Computed values

Crystal	Case	Functional	Remark	Result
SiMe3(NMe2) adsorbed on GaN(10-10), with one OH on each top Ga and one H on each top N	coverage 1.01 per nm², intact	RPBE-D3//r2SCAN+rVV10	not checked against measurements	E_slab+ads − E_slab − E_ads,free -0.76 eV
Rh(Me-amd)(CO)2 adsorbed on Rh(111) precovered with 10.2 O per nm²	1.57 nm² cell, Me-amd: N,N'-dimethylacetamidinate	optB88-vdW//rev-vdW-DF2	the same calculation in rev-vdW-DF2 missed its lab check on clean surfaces	chemisorption or physisorption energy (negative if bound) -1.95 eV
Si(OEt)4 adsorbed on α-cristobalite SiO2(101) with 4.9 F per nm²	coverage 0.61 per nm², intact	rev-vdW-DF2//r2SCAN+rVV10	not checked against measurements	E_slab+ads − E_slab − E_ads,free -0.57 eV
H2(ads) on PhEt/Ru(10-15) (PhEt coverage 2.4 nm⁻²)	1.69 nm² cell, PhEt: ethylbenzene	RPBE//rev-vdW-DF2	the same calculation in rev-vdW-DF2 missed its lab check on clean surfaces; an adsorbed state may be short-lived; it may split as it lands	chemisorption or physisorption energy (negative if bound) 0.01 eV
CH3C(CH2)CH3 adsorbed on Al-terminated θ-CuAl2(001) precovered with 2.7 (Cp) per nm²	1.83 nm² cell	rev-vdW-DF2	this method missed its lab check on clean surfaces	chemisorption or physisorption energy (negative if bound) -0.48 eV
H2 adsorbed on Al/Ru-terminated RuAl(110)	-	RPBE//rev-vdW-DF2	the same calculation in rev-vdW-DF2 missed its lab check	chemisorption or physisorption energy (negative if bound) -0.56 eV
MeOH adsorbed on fluorinated wurtzite ZnO(0001), with 5.6 bridging F per nm²	coverage 0.92 per nm², intact	rev-vdW-DF2//r2SCAN+rVV10	not checked against measurements; the slab has an unscreened polarization field; a bond of the surface opens	E_slab+ads − E_slab − E_ads,free -1.13 eV
SF6/a-HfO2 (6.7 F nm⁻²)	coverage 0.84 per nm², intact	r2SCAN+rVV10	not checked against measurements; one small patch, and a learned potential made the glass; the surface is metastable, as it has a lower form	E_slab+ads − E_slab − E_ads,free -0.54 eV
Ni(Me-amd)2 adsorbed on Ni/Si-terminated NiSi(111) precovered with 3.9 I per nm²	1.54 nm² cell, Me-amd: N,N'-dimethylacetamidinate	r2SCAN+rVV10//rev-vdW-DF2	the same calculation in rev-vdW-DF2 missed its lab check on clean surfaces; the surface itself rearranges; the layer rearranges into a higher form than its reference, and a lower one may exist; an adsorbed state may be short-lived; it may split as it lands	chemisorption or physisorption energy (negative if bound) -3.96 eV; change in adsorbate binding energy from the clean surface (positive = weakened, negative = strengthened) 1.37 eV
SiH2(NHtBu)2 adsorbed on Si(110), with one H on each top Si atom	coverage 0.60 per nm², intact	HSE06-D3//r2SCAN+rVV10	not checked against measurements	E_slab+ads − E_slab − E_ads,free -0.63 eV
Ni(tmeda)Cl2 adsorbed on Al/Ni-terminated NiAl(110) precovered with 3.0 CH3CH(CH2)CH3 per nm²	1.64 nm² cell, tmeda: tetramethylethylenediamine	r2SCAN+rVV10//rev-vdW-DF2	the same calculation in rev-vdW-DF2 missed its lab check on clean surfaces; may be bound too weakly, as this method favours another spin	chemisorption or physisorption energy (negative if bound) -0.87 eV; change in adsorbate binding energy from the clean surface (positive = weakened, negative = strengthened) 0.57 eV
O3 adsorbed on the clean InAs(110) surface	coverage 0.64 per nm², intact	rev-vdW-DF2//r2SCAN+rVV10	the same calculation in r2SCAN+rVV10 missed its lab check; at best metastable, as a reacted form is lower in r2SCAN+rVV10; a bond of the surface opens	E_slab+ads − E_slab − E_ads,free -2.13 eV
PF3 adsorbed on Si-terminated IrSi(011) (axes b < a < c) precovered with 16.5 Si per nm²	1.57 nm² cell	optB88-vdW//rev-vdW-DF2	the same calculation in rev-vdW-DF2 missed its lab check on clean surfaces	chemisorption or physisorption energy (negative if bound) -0.38 eV
MoO2Cl2 adsorbed on hydroxylated monoclinic ZrO2(-111), with 2.3 terminal OH, 2.3 bridging OH and 2.3 H2O per nm²	coverage 0.75 per nm², intact	ωB97M-V//r2SCAN+rVV10	not checked against measurements; a bond of the surface opens	E_slab+ads − E_slab − E_ads,free -2.31 eV
Si3H8 adsorbed on Si-terminated PtSi(011) (axes b < a < c) precovered with 3.8 CH2CHCH2 per nm²	1.58 nm² cell	optB88-vdW//rev-vdW-DF2	the same calculation in rev-vdW-DF2 missed its lab check on clean surfaces	chemisorption or physisorption energy (negative if bound) -0.66 eV; change in adsorbate binding energy from the clean surface (positive = weakened, negative = strengthened) -0.06 eV
MoCl5 adsorbed on fluorinated bixbyite In2O3(111), with 3.4 bridging F per nm²	coverage 0.56 per nm², intact	HSE06-D3//r2SCAN+rVV10	not checked against measurements; at best metastable, as a reacted form is lower in r2SCAN+rVV10; a bond of the surface opens	E_slab+ads − E_slab − E_ads,free -2.44 eV
SiH2Cl2 adsorbed on fluorinated α-Al2O3(0001) with 5.1 terminal F and 5.1 bridging F per nm²	coverage 0.73 per nm², intact	rev-vdW-DF2//r2SCAN+rVV10	not checked against measurements; at best metastable, as a reacted form is lower in r2SCAN+rVV10	E_slab+ads − E_slab − E_ads,free -0.37 eV
adsorbed SiH(CH3)3 on Pt(111)	-	r2SCAN+rVV10//rev-vdW-DF2	the same calculation in rev-vdW-DF2 missed its lab check	chemisorption or physisorption energy (negative if bound) -0.66 eV; formation energy relative to CH4(g), SiH4(g) and H2(g) 0.08 eV
SiH3CH3 adsorbed on Si-terminated NiSi2(111) precovered with 1.7 PF3 per nm²	1.15 nm² cell	r2SCAN+rVV10//rev-vdW-DF2	the same calculation in rev-vdW-DF2 missed its lab check on clean surfaces	chemisorption or physisorption energy (negative if bound) -0.31 eV; change in adsorbate binding energy from the clean surface (positive = weakened, negative = strengthened) -0.04 eV
GaMe3 adsorbed on β-Si3N4(10-10) with 4.5 NH2 and 4.5 NH per nm²	coverage 0.76 per nm², intact	HSE06-D3//r2SCAN+rVV10	not checked against measurements	E_slab+ads − E_slab − E_ads,free -1.28 eV
aniline adsorbed on AlN(10-10), with one F on each top Al and one H on each top N	coverage 1.08 per nm², intact	ωB97M-V//r2SCAN+rVV10	not checked against measurements	E_slab+ads − E_slab − E_ads,free -0.91 eV
Ir(C2H4)2(acac) adsorbed on Ir(111) precovered with 7.4 O per nm²	1.61 nm² cell, acac: acetylacetonate	optB88-vdW//rev-vdW-DF2	the same calculation in rev-vdW-DF2 missed its lab check on clean surfaces	chemisorption or physisorption energy (negative if bound) -1.67 eV
CH3OH adsorbed on the (131) surface of C54-phase TiSi2 with mixed Si/Ti termination (lattice parameters a < b < c)	-	RPBE//rev-vdW-DF2	the same calculation in rev-vdW-DF2 missed its lab check	chemisorption or physisorption energy (negative if bound) -0.77 eV; formation energy relative to CH4(g), H2O(g) and H2(g) 0.51 eV
Si3H8 on the Co/Si-terminated (100) surface of CoSi at an initial CH2CHCH2 coverage of 3.4 nm⁻²	1.17 nm² cell	RPBE//rev-vdW-DF2	the same calculation in rev-vdW-DF2 missed its lab check on clean surfaces; the layer rearranges into a higher form than its reference, and a lower one may exist; it may split as it lands	chemisorption or physisorption energy (negative if bound) 0.35 eV
CO adsorbed on Mo(110) precovered with 10.7 F per nm²	1.12 nm² cell	rev-vdW-DF2	this method missed its lab check on clean surfaces; the layer rearranges into a higher form than its reference, and a lower one may exist; the layer has a lower arrangement that the search missed	chemisorption or physisorption energy (negative if bound) -1.54 eV; change in adsorbate binding energy from the clean surface (positive = weakened, negative = strengthened) 0.43 eV
CH3 adsorbed on the Si-terminated NbSi2(10-12) surface pre-covered by 6.5 Br nm⁻²	1.53 nm² cell	RPBE//rev-vdW-DF2	the same calculation in rev-vdW-DF2 missed its lab check on clean surfaces; the surface itself rearranges	chemisorption or physisorption energy (negative if bound) -1.34 eV; change in adsorbate binding energy from the clean surface (positive = weakened, negative = strengthened) 0.69 eV
WF6 on the bare 4H-SiC(11-20) surface	coverage 0.93 per nm², intact	HSE06-D3//r2SCAN+rVV10	the same calculation in r2SCAN+rVV10 missed its lab check; partly dissociated, with a bond stretched by over 18%; the gap nearly closes, so it's sensitive to the cell and method; at best metastable, as a reacted form is lower in r2SCAN+rVV10	E_slab+ads − E_slab − E_ads,free -2.81 eV
SiH2Cl2 adsorbed on the Si-terminated Mo3Si(110) surface pre-covered by 14.8 F nm⁻²	1.35 nm² cell	optB88-vdW//rev-vdW-DF2	the same calculation in rev-vdW-DF2 missed its lab check on clean surfaces; the surface itself rearranges; the layer rearranges into a lower form than its reference; it may split as it lands; may include a further rebuilding of the surface	chemisorption or physisorption energy (negative if bound) -0.46 eV
Si2H6/CH2CHCH2-covered δ-Ni2Si(100) (b < a < c, Ni-terminated, 2.9 CH2CHCH2/nm²)	1.05 nm² cell	RPBE//rev-vdW-DF2	the same calculation in rev-vdW-DF2 missed its lab check on clean surfaces; the layer rearranges into a higher form than its reference, and a lower one may exist; it may split as it lands	chemisorption or physisorption energy (negative if bound) -0.55 eV; change in adsorbate binding energy from the clean surface (positive = weakened, negative = strengthened) 1.51 eV
SiHMe3 adsorbed on bare Cu2O(111)	coverage 0.81 per nm², intact	HSE06-D3//r2SCAN+rVV10	not checked against measurements; at best metastable, as a reacted form is lower in r2SCAN+rVV10	E_slab+ads − E_slab − E_ads,free -1.35 eV
InMe3 adsorbed on bare zinc-blende ZnS(110)	coverage 0.82 per nm², intact	r2SCAN+rVV10	this method missed its lab check	E_slab+ads − E_slab − E_ads,free -1.14 eV
adsorbed WF6 on Ge(111):H with every surface Ge site bearing one H	coverage 0.80 per nm², intact	rev-vdW-DF2//r2SCAN+rVV10	not checked against measurements; the gap nearly closes, so it's sensitive to the cell and method	E_slab+ads − E_slab − E_ads,free -0.24 eV